Calculated properties

At the HSE06 level, Mo on Al's site in wurtzite AlN [P63mc] (charge -1, spin 2, about C1 symmetry, nucleus: N with 3 Al at 1.82 to 1.84 Å and 1 Mo at 2.18 Å, 2.18 Å from the atom with the most spin) shows an isotropic ¹⁴N hyperfine coupling a of 1.33 MHz, an axial ¹⁴N hyperfine coupling b (A∥ = a + 2b) of -0.41 MHz, a net spin on the atom (in its Voronoi cell) of 0.143 electrons, a net s spin on the atom (in its PAW sphere) of 0.002 electrons and a net p spin on the atom (in its PAW sphere) of 0.045 electrons.
According to r2SCAN, P-segregated Mo(110)/Ti(0001) coincidence interface (most stable site, one solute atom per 1.05 nm², matched at 15:14 surface cells, rotated by 0.4°, Ti strained by 1.4% and -0.6%) (remark: an idealized interface, with no sites tried inside the Ti; the partner has distorted) has a shortest P-Ti distance from the solute of 2.42 Å, a shortest P-Mo distance from the solute of 2.46 Å and a Voronoi volume of the P solute of 13.4 Å³.
At the HSE06 on r2SCAN geometries level, an O atom (bonded to 2 In and 2 Zn; 2.71 Å from the defect) at interstitial H (charge -1; as H on metal; nearest metals Zn at 1.7 Å, Zn at 1.8 Å, Zn at 1.9 Å, Zn at 2.4 Å and Ga at 3.1 Å) in amorphous In-Ga-Zn oxide (In:Ga:Zn = 1:3:6) (remark: such values missed their lab check; a learned potential made the glass; usually not the lowest form at this charge; includes a lasting rearrangement of the glass) shows a quadrupole coupling C_Q of ¹⁷O of -3.22 MHz.
At the r2SCAN+rVV10 on rev-vdW-DF2 geometries level, an ordered monolayer of the phosphonic acid C12H24F3O3P (R-PO(OH)2 → RPO3H* + ½ H2, R = 12,12,12-trifluorododecyl) on pristine TiN(100) (remark: this kind of calculation missed its lab check) shows a packing density with the lowest energy per molecule (out of 3.2, 3.74 and 4.48) of 4.48 molecules/nm².
According to DD-r2SCAN, hydrogen in an interstitial position next to nitrogen substituting for oxygen in bixbyite In₂O₃ [Ia3̄, no. 206] (net spin 1 μB at charge +1 and 0 μB at charge 0, in a metastable form at charge +1) (remark: one charge is never the lowest (negative U); the host also self-traps holes; such barriers missed their lab check, and real ones can be far lower) has a classical capture barrier from the configuration-coordinate curves (hole capture at charge 0) of 0.10 eV and a Marcus capture barrier (hole capture at charge 0) of 0.03 eV.
At the rev-vdW-DF2 level, the band of the bend of CH bonded to two C and Ru (the 2nd highest in wavenumber of 6 such; one mode per cell) at the reacting site after the step RuCp2 → Ru(C5H5)* + C5H5* on clean (111) surface of copper (0.9 nm² cell) (remark: not checked against measurements; the product may have lower forms) shows an infrared intensity (per cell, field normal to the surface) of 0.0 km/mol.
At the r2SCAN level, an O atom (bonded to 2 Ga and 1 Zn; to 1 In, 2 Ga and 1 Zn without the defect; 1.88 Å from the defect) at interstitial H (charge +1; as a hydroxyl; nearest metals Ga at 2.4 Å, Ga at 2.4 Å, Ga at 2.8 Å, Zn at 2.9 Å and Ga at 3.0 Å) in amorphous indium gallium zinc oxide with an atomic ratio of In:Ga:Zn = 1:4:1 (remark: such values missed their lab check; a learned potential made the glass; the sign means little, as η is near 1) shows a quadrupole coupling C_Q of ¹⁷O of 4.09 MHz and a field-gradient asymmetry η of 0.98.
At the r2SCAN level, Ir on B's site in Al7BN8 [Cm] (an ordered alloy) (remark: the spin is unsure) shows a local moment on the Ir atom (charge 0, in its PAW sphere) of 1.20 μB and a local moment on the Ir atom (charge -3, in its PAW sphere) of 0.63 μB.
At the r2SCAN+rVV10 level, the ethanol/Nb(110) adsorption system with a clean substrate surface (coverage 0.81 per nm², intact) (remark: at best metastable, as a reacted form is lower in r2SCAN+rVV10) shows a deformation energy of the surface of 0.09 eV, a deformation energy of the adsorbate of 0.07 eV, an interaction energy of the deformed adsorbate and surface of -1.32 eV and a nonlocal dispersion term of the adsorption energy of -0.29 eV.
According to r2SCAN+rVV10 on rev-vdW-DF2 geometries, an ordered monolayer of the amine C12H27N (R-NH2 → RNH2*, R = dodecyl) on bare Ru(10-10) (4.36 molecules per nm², 1 per cell) (remark: this kind of calculation missed its lab check; such changes were mostly too negative) has a change in work function on coating of -2.91 eV.
According to PBEsol on r2SCAN geometries, iron substituting for silicon in IrSi [Pnma, no. 62] (rich limits set by the pure elements or spontaneous vacancies, ignoring other compounds) (remark: not checked against measurements) has a solution energy (Ir-rich, Fe from bulk Fe) of 1.35 eV and a solution energy (Si-rich, Fe from bulk Fe) of 2.80 eV.
At the r2SCAN level, (Ga, La) co-doped layered hexagonal AlN with 4.17% Ga and 4.17% La on the cation sites, layers held flat (stress-free, one quasi-random Al44Ga2La2N48 cell) (remark: not checked against measurements) shows an energy relative to the wurtzite phase of 285.4 meV per formula unit.
According to r2SCAN+rVV10, a gain peak (mostly the umbrella of CH3 bonded to C) in the infrared difference spectrum (after less before, reacting groups only, field normal to the surface, 20 cm-1 line width) of the step Si-H* + Hf(NEt2)4 → Si-Hf(NEt2)3* + HNEt2 on H-saturated Si(100)-2×1 (two H per dimer, one on each Si) (1.2 nm² cell) (remark: the product may have lower forms) has a harmonic wavenumber of 1379 cm-1.
At the LAK on r2SCAN geometries level, an O atom (bonded to 3 In and 1 Ga; 2.35 Å from the defect) at interstitial H (charge -1; as a hydroxyl; nearest metals In at 2.6 Å, In at 2.7 Å, In at 2.7 Å, In at 2.8 Å and In at 2.9 Å) in amorphous indium gallium zinc oxide with an atomic ratio of In:Ga:Zn = 2:3:1 (remark: such values missed their lab check; a learned potential made the glass; it may ionize in a larger cell; metals trap two of the electrons, and in HSE06 such forms are almost never as stable as charge +1; includes a lasting rearrangement of the glass) shows a quadrupole coupling C_Q of ¹⁷O of 2.74 MHz.
According to r2SCAN-D4//ωB97X-D3(BJ), the gas-phase dissociation CrO2(OEt)2 → CrO(OEt)2 + O (remark: not checked against measurements; the double hybrid and the other functionals disagree) has a bond dissociation energy at 0 K of 5.33 eV.
According to harmonic transition-state theory on r2SCAN+rVV10//rev-vdW-DF2, the reaction cyclo[C(CHCH2)CHCHCHCH]* → cyclo[C(CCH2)CHCHCHCH]* + H* on Ni-terminated δ-Ni2Si(100) (axes b < a < c) precovered with 15.3 Si per nm² (1.05 nm² cell) (remark: the same calculation in rev-vdW-DF2 missed its lab check on clean surfaces' barriers; the barrier may be too high, as the path starts above the reactants' lowest state) has a log10 of the forward rate constant in s⁻¹ (200 °C) of -5.2, a log10 of the forward rate constant in s⁻¹ (300 °C) of -2.0 and a log10 of the forward rate constant in s⁻¹ (400 °C) of 0.3.